{"formula": "wurtzite Al0.67Sc0.33N with Y on 16.7% of the cation sites", "case": "(0001) film at +3% biaxial strain, one quasi-random Al24Sc16Y8N48 cell, single domain", "xc": "DFT-PBEsol", "remark": "not checked against measurements", "elastic constant C11 [GPa]": 231, "elastic constant C12 [GPa]": 140, "elastic constant C13 [GPa]": 117, "elastic constant C33 [GPa]": 117, "elastic constant C44 [GPa]": 115}
{"formula": "gaseous POBr3", "case": "name: tribromooxophosphorus", "xc": "ωB97M-V//ωB97X-D3(BJ)", "ΔE_relax (cation, neutral geometry → cation geometry) [eV]": -0.58, "ΔE for anion relaxation from the neutral equilibrium structure [eV]": -1.24}
{"formula": "reaction 2 Ni(iPr-dad)2(g) + 1/2 Si2Cl6(g) → Ni2Si(s) + 2 iPr-dad(g) + 2 CH3CHCH2(g) + 2 CH2CCH2(g) + 4 HCN(g) + 5/2 H2(g) + 3 HCl(g)", "case": "iPr-dad: 1,4-diisopropyl-1,4-diazabutadiene", "xc": "rev-vdW-DF2", "remark": "this method missed its lab check, putting depositions too far uphill", "reaction energy without zero-point or thermal corrections [eV]": 13.55, "ΔrG at 200 °C, pi = 1 bar for every gas [eV]": 1.70, "ΔrG at 300 °C, pi = 1 bar for every gas [eV]": -0.42, "ΔrG at 400 °C, pi = 1 bar for every gas [eV]": -2.54}
{"formula": "D022 Al3V", "sg": "I4/mmm", "case": "r2SCAN structure", "xc": "DFT (r2SCAN)", "product of bulk resistivity and electron mean free path for current along a, with constant mean free path [×10⁻¹⁶ Ω m²]": 113, "c-axis ρ₀λ figure of merit in the constant-mean-free-path approximation [×10⁻¹⁶ Ω m²]": 64.3, "ρ·λ (constant-MFP model, with ρ taken as 3/Tr σ) [×10⁻¹⁶ Ω m²]": 90.1}
{"formula": "asymmetric 33.6° grain boundary (-2 -13 5)/(-3 -3 2) (Σ33) in bcc Mo", "xc": "DFT-PBEsol", "remark": "not checked against measurements", "grain-boundary energy γGB [J/m^2]": 2.02}
{"formula": "gaseous Hf(NH2)(NMe2)3", "case": "name: amidotris(dimethylamido)hafnium", "xc": "ωB97X-D3(BJ)", "zero point energy (ZPE) [eV]": 7.325}
{"formula": "GaN", "case": "potassium at the gallium position, spin-polarized, total moment 1 μB at charge state +1 and 2 μB at charge state 0", "xc": "hybrid DFT (HSE06)", "remark": "the spin is unsure; may be a broken-symmetry spin state; such values missed their lab check", "full width at half maximum of the emission band at 0 K for electron capture at charge +1 [eV]": 0.29}
{"formula": "single gas-phase pair of neutral Ca and Pd atoms", "case": "state: lowest found, energy reference: free atoms", "xc": "scalar-relativistic CCSD(T)", "remark": "not checked against measurements", "pair interaction energy at an interatomic distance of 0.7 Å [eV]": 539.2, "pair interaction energy at an interatomic distance of 0.8 Å [eV]": 312.2, "pair interaction energy at an interatomic distance of 0.9 Å [eV]": 186.9, "pair interaction energy at an interatomic distance of 1 Å [eV]": 115.5, "pair interaction energy at an interatomic distance of 1.1 Å [eV]": 72.69, "pair interaction energy at an interatomic distance of 1.2 Å [eV]": 45.75}
{"formula": "gas-phase ion-pair formation e⁻ + Si(OH)2(OEt) → Si(OH)2⁺ + OEt⁻ + e⁻", "xc": "B2GP-PLYP-D3(BJ)//ωB97X-D3(BJ)", "remark": "not checked against measurements", "minimum energy thermochemically required for the reaction at 0 K [eV]": 10.26}
{"formula": "process GaCl(NH3)(g) + e⁻ → Ga(NH3)(g) + Cl⁺(g) + 2e⁻", "xc": "B2GP-PLYP-D3(BJ)//ωB97X-D3(BJ)", "remark": "not checked against measurements", "minimum energy thermochemically required for the reaction at 0 K [eV]": 17.66}
{"formula": "elementary step CHNH* + * → CH* + NH* on Si-terminated Mo3Si(110)", "xc": "harmonic transition-state theory on r2SCAN+rVV10//rev-vdW-DF2", "remark": "the same calculation in rev-vdW-DF2 missed its lab check on barriers", "log10 of the forward rate coefficient in s⁻¹ at 200 °C": 3.6, "log10 of the forward rate coefficient in s⁻¹ at 300 °C": 5.3, "log10 of the forward rate coefficient in s⁻¹ at 400 °C": 6.5, "common logarithm of the rate constant of the back reaction in s⁻¹ per site, at 300 °C and unit coverages": 1.8}
{"formula": "bare TiN(100)", "case": "reaction [C5H4N]* + RuCp2 → C5H5* + [C5H4N]Ru(C5H5)* (RuCp2 = bis(cyclopentadienyl)ruthenium) at a full inhibitor layer of pyridine (bound by pyridine → C5H4N* + ½ H2; 4.5 per nm²), less one molecule per cell,, 1.78 nm² cell, gas at 10 Pa", "xc": "transition-state theory on rev-vdW-DF2//r2SCAN+rVV10", "remark": "not checked against measurements; a structure isn't fully relaxed; from a constrained structure, not a true saddle; with estimated vibrations", "log10 of the forward rate constant from the adsorbed state (s⁻¹) at 250 °C": -50.5}
{"formula": "dissociative electron capture by Rh(CO) in the gas phase to form Rh⁻ and CO", "xc": "ωB97M-V//ωB97X-D3(BJ)", "remark": "not checked against measurements; an atom's spin-orbit lowering may be too small", "minimum energy thermochemically required for the reaction at 0 K [eV]": 1.15}
{"formula": "ZnInGaO4", "sg": "R3m, No. 160", "case": "vacant O lattice site, ordered cell, site: O, coordination: 1 Ga + 3 Zn, charge: 0, defect conc.: 1E+20 cm-3, directional avg.", "xc": "HSE06 (partly with r2SCAN force constants) + T-matrix and Boltzmann transport", "remark": "the same calculation in r2SCAN missed its lab check; the real, disordered material conducts heat much less well; probably a little high, from the phonon mesh; a lower structure may have been missed; this charge state may not be the stable one", "phonon thermal conductivity degradation (T = 300 K) [%]": 22, "extra thermal resistivity at T = 300 K [m K/kW]": 11}
{"formula": "ZnO", "case": "complex of fluorine at the oxygen position and lithium at the zinc position, in the q = 0 charge state", "xc": "DFT (r2SCAN)", "mean QTAIM charge q(Zn) of 2 atoms 4.0 Å from the centre of the defect [e]": 1.27}
{"formula": "otherwise H-terminated Si(001)-(2×1) with nonrebonded SB steps", "case": "reaction NH3(g) → NH2* + H* (dissociative adsorption) at two neighbouring atoms of a step's edge (bare Si and bare Si), 4.73 nm² surface cell", "xc": "r2SCAN+rVV10", "remark": "not checked against measurements", "adsorption energy of the reactant before it reacts (negative values mean binding) [eV]": -1.44, "reaction energy ΔE, separated reactants → product [eV]": -2.48}
{"formula": "CdS", "sg": "P63mc, No. 186", "case": "IDB*-type inversion domain boundary on the (10-10) plane, laterally displaced from the ideal geometry, in-plane biaxial strain ε = −2%", "xc": "LDA on r2SCAN geometries", "remark": "not checked against measurements", "fault energy per unit area [mJ/m²]": 139}
{"formula": "C2H2 adsorbed on bare cubic TaN(100), distorted", "case": "coverage 0.65 per nm², intact", "xc": "r2SCAN+rVV10", "remark": "the thin slab distorts; the surface is metastable, as it has a lower form; a bond of the surface opens", "shortest C(adsorbate)-Ta(surface) bond length [Å]": 2.15, "shortest C(adsorbate)-N(surface) bond length [Å]": 1.39, "largest change in C-C bond length on adsorption [Å]": 0.236, "largest C-H bond length change upon adsorption [Å]": 0.036}
{"formula": "single Rh adatom on suspended single-layer 1H-MoS2 containing one S vacancy in its upper face, at 2% biaxial tension", "case": "transition state for permeation through the layer", "xc": "r2SCAN+rVV10", "deformation energy, E_def, of the 2D sheet [eV]": 4.51}
{"formula": "SiH4 adsorbed on bare Nb(110)", "case": "coverage 0.81 per nm², reacted: split into SiH (on Nb) and 3 × H (on Nb), 3 Si-H bonds opened", "xc": "r2SCAN+rVV10", "q_Bader(adsorbate), summed over its original atoms [e]": -2.34, "adsorbate-induced work-function shift, Δφ [eV]": 0.00}
{"formula": "a-In-Zn-O (cation ratio In:Zn = 1:2)", "case": "In atom (bonded to 6 O at 2.09 to 2.54 Å), quenched sample no. 2, free of defects", "xc": "r2SCAN with semicore states", "remark": "such values missed their lab check, which had only other elements; a learned potential made the glass", "indium-115 quadrupolar coupling C_Q [MHz]": 177}
{"formula": "pristine Ru(0001)", "case": "reaction Ru(EtCp)2 → C14H17Ru* + H* (by C-H scission; Ru(EtCp)2 = bis(ethylcyclopentadienyl)ruthenium) at a full inhibitor layer of isopropanol (bound by iPrOH → C3H7O* + ½ H2; 3.8 per nm²), less one molecule per cell,, 1.57 nm² supercell", "xc": "optB88-vdW//r2SCAN+rVV10", "remark": "not checked against measurements; a lower path may exist; the inhibitors move aside, over an unknown barrier; the top may be a constrained point on the way into the layer", "transition-state energy relative to the separated reactants [eV]": 0.83, "transition-state energy relative to the adsorbed state [eV]": 1.57, "TS energy on the inhibited surface relative to that on the uninhibited surface, each at its best site [eV]": 2.51}
{"formula": "single gas-phase pair of neutral Si and Co atoms", "case": "state: lowest found, energy reference: free atoms", "xc": "scalar-relativistic MP2", "remark": "not checked against measurements; less sure, as one determinant describes the pair poorly", "pair interaction energy at an interatomic distance of 1.8 Å [eV]": -0.677, "pair interaction energy at an interatomic distance of 2 Å [eV]": -1.508}
{"formula": "wurtzite Al0.75Sc0.25N with La on 16.7% of the cation sites", "case": "stress-free, one quasi-random Al28Sc12La8N48 cell, uniform polarization reversal through the layered hexagonal structure", "xc": "HSE06 on r2SCAN+rVV10 geometries", "remark": "not checked against measurements", "ferroelectric switching energy barrier [meV per formula unit]": 178.1}
{"formula": "wurtzite Al0.83Sc0.17N with Ga on 50% of the cation sites", "case": "stress-free, one quasi-random Ga24Al16Sc8N48 cell", "xc": "DFT (r2SCAN)", "remark": "the same calculation in r2SCAN+rVV10 missed its lab check", "electromechanical coupling coefficient k_t² [%]": 5.6}
{"formula": "a-InGaZnO (In:Ga:Zn = 2:1:1)", "case": "O atom (bonded to 3 In at 2.07 to 2.19 Å), quenched sample no. 5, free of defects", "xc": "LAK on r2SCAN geometries", "remark": "such values missed their lab check; a learned potential made the glass", "¹⁷O quadrupole coupling constant (C_Q) [MHz]": 4.48}
{"formula": "In-site-doped InAs (F-43m) with 5.6×10²⁰ Cd atoms per cm³ (3.12% of that sublattice)", "case": "periodically arranged neutral dopants, cell fixed to the undoped r2SCAN+rVV10 one", "xc": "DFT (r2SCAN)", "remark": "not checked against measurements", "⟨Δa/a⟩ expected on full cell relaxation [%]": -0.030, "lattice strain Δa/a0 normalised by the number of dopant atoms per unit volume [Å^3]": -0.54, "computed shift in band-gap energy when only the dopants' lattice strain is included [eV]": 0.005}
{"formula": "grain boundary diffusion of O along the Σ5 (310)[001] symmetric tilt grain boundary in fcc Rh", "xc": "RPBE", "remark": "the same calculation in r2SCAN missed its lab check", "energy of O in the substitutional position above its ground-state configuration there [eV]": 0.31, "relative stability of the O interstitial (energy above the lowest-energy O state there) [eV]": 0.00}
{"formula": "β-Si3N4", "case": "osmium at the silicon position, spin-polarized, total moment 1 μB at charge state +1 and 0 μB at charge state 0", "xc": "HISS", "generalised configuration coordinate offset ΔQ between the +1 and 0 charge states [amu^½ Å]": 1.75, "maximum atomic displacement between charge states +1 and 0 [Å]": 0.11}
{"formula": "α-cristobalite SiO2(101) at a surface fluorine density of 4.9 nm⁻²", "case": "reaction Si* + F* + SiH4(g) → SiH* + SiH3F(g) at a top Si atom (originally bonded to 3 O and 1 F), 1.63 nm² surface cell", "xc": "r2SCAN+rVV10", "remark": "not checked against measurements", "energy of reaction for ligand uptake [eV]": 0.30}
{"formula": "SiH2F(ads) → SiHF(ads) + H(ads) on the W(110) surface", "xc": "harmonic transition-state theory on RPBE//rev-vdW-DF2", "common logarithm of the rate constant of the back reaction in s⁻¹ per site, at 300 °C and unit coverages": 8.9}
{"formula": "C", "sg": "Fd-3m, No. 227", "case": "arsenic–vacancy pair, charge +1, spin 1, about D3d symmetry, nucleus: C with 4 C at 1.54 to 1.56 Å, 2.46 Å from the atom with the most spin, mean of 6 alike", "xc": "r2SCAN on HSE06 geometries", "Voronoi spin population of the atom [electrons]": 0.017}